DFT results

When ZrCdO3 [Pnma] is calculated with r2SCAN, the ρ_calc is 6.62 g/cc, the E_hull (compound itself excluded from the hull) is 39 meV atom⁻¹ and the atomisation energy per atom is 5.77 eV per atom.
When Li3Ni2Sb2 [I-42d] is calculated with r2SCAN, the ρ_calc is 5.94 g/cc, the E_hull (compound itself excluded from the hull) is 51 meV atom⁻¹, the atomisation energy per atom is 3.18 eV per atom and the density of states at the Fermi level is 0.48 per eV per atom.